{"compound": "CdMn3Te4", "space_group": "R3m", "system": "+2.4% biaxial strain in the (0001) plane, other dimensions held", "method": "SevenNet-0 (machine-learned potential)", "strain energy [meV atom⁻¹]": 9.292, "mean in-plane stress σ_∥ (positive = tensile) [GPa]": 1.818}
{"compound": "SiO2", "space_group": "Fd-3m", "system": "+2.4% axial strain in the [111] direction", "method": "non-SCC DFTB (tight binding)", "strain energy [meV atom⁻¹]": 6.145, "tension-positive uniaxial stress [GPa]": 5.101}